MACE-MPA-0 (machine-learned potential) gives ordered Ga0.75Al0.25As (space group No. 8) (under biaxial strain of +0.5% in the (001) plane) (remark: without LO-TO splitting) a highest optical phonon frequency at Γ of 329 cm⁻¹.
r2SCAN meta-GGA predicts that K2SrNiN6O12 (space group No. 202) (at 3 gigapascals) has a maximum local spin moment of 1.455 μ_B.
PET-OMat-S (machine-learned potential) gives a nanosheet of aluminum chloride (ε_biax = +2% in plane) an energy relative to the unstrained structure of 5.018 meV atom⁻¹ and a mean in-plane 2D stress (positive = tensile) of 0.983 N/m.
DFT (PBE) gives B2NAs (space group No. 160) (lattice fixed to that of B2NP) a mean density of states in a window of roughly ±0.2 eV centred on E_F of 0.077 states/eV per atom.
DFT (PBEsol) predicts that GeSi2N4 (space group No. 6) (-3% uniaxial deformation along [010]) has a lattice parameter along the a axis of 7.788 angstrom, a b lattice parameter of 2.877 angstrom, a lattice parameter c of 7.811 angstrom, a calculated density of 4.037 g/cm^3, an average nearest-neighbour interatomic distance of 1.739 angstrom and a shortest Si nearest-neighbour distance of 1.719 angstrom.
DFT (PBE) gives Cu2SiO4 (space group No. 141) a mean density of states in a window of roughly ±0.4 eV centred on E_F of 0.192 states/eV per atom, an electron spin polarization in an energy window around E_F of -5.51 % and a maximum local spin moment of 0.588 μ_B.
PET-OMAD-S (machine-learned potential) predicts that a sheet of TaSnTe4 (remark: without LO-TO splitting) has a highest optical phonon frequency at Γ of 183 cm⁻¹.
DFT (PBE) gives a sheet of ZrTe2 a workfunction of 4.88 eV.